Computed values

We ran RPBE on rescaled PBEsol geometries on a Co(30$\bar{3}$2) slab (space group P6$_3$/mmc) (miscut from (10$\bar{1}$1), no reconstruction, short first interlayer spacing on the terrace, second-lowest-energy step-edge termination (PBEsol), minimum coordination number 6 at Co) (remark: not checked against measurements) and found that its work function Φ is 4.35 eV. Experimentally, Co (phase not stated) has a work function of 5 eV (clean surface in vacuum).